DFT results

crystal, symmetry, theory, remark, result
Ni₂O₈P₂Sr, No. 2, r²SCAN+U, without scattering by spins, "r2SCAN+U phonon thermal conductivity in the a direction at 300 K from Boltzmann transport theory 2.85 W m-1 K-1; κ_lat,b (300 K, BTE, r²SCAN+U) 2.00 W m-1 K-1; phonon thermal conductivity in the c direction at 300 K from the BTE with r2SCAN+U force constants 2.11 W m-1 K-1; phonon thermal conductivity κph in the direction where it is highest, from the Boltzmann equation with r2SCAN+U at 300 K 2.95 W m-1 K-1; directionally averaged isotopically pure lattice thermal conductivity κ_lat at 300 K from the Boltzmann transport equation with r²SCAN+U 2.36 W m-1 K-1"
strontium erbium rhodium oxide (Sr₃ErRhO₆), No. 167, r²SCAN+rVV10, -, incompressibility 125 GPa
CIN, No. 160, HSE06+D3, -, calculated direct gap Eg^dir 4.72 eV; crystal density 2.97 g cm⁻³; decomposition energy (negative if stable) 716 meV atom⁻¹
Tl2PbO4, Fd-3m, r²SCAN, -, formation energy from the elements -0.89 eV atom⁻¹
strontium cerium sulfide (Sr₃CeS₇), No. 44, Boltzmann equation in r²SCAN+rVV10, -, "r2SCAN BTE coherent share of κ_lat at 300 K 5.74 %; lattice thermal conductivity anisotropy ratio κ_max/κ_min at 300 K (BTE, r2SCAN) 1.36; worst-direction phonon thermal conductivity kph at 300 K (Boltzmann transport, r2SCAN) 2.31 W m-1 K-1; average frequency-normalised phonon linewidth at 300 K (Boltzmann transport, r2SCAN) 1.94 %; average κL at 300 K (BTE, r2SCAN) 2.74 W m-1 K-1"
sodium calcium iodide (Na₂Ca₃I₈), No. 166, HSE06, -, volume 42.5 Å3/atom
strontium niobium oxide (Sr₄Nb₂₅O₄₀), No. 10, "r²SCAN, from the optical spectrum", -, intraband plasma frequency 1.91 eV
scandium phosphide (Sc₃P₂), No. 62, r²SCAN, -, formation energy from the elements -1.43 eV atom⁻¹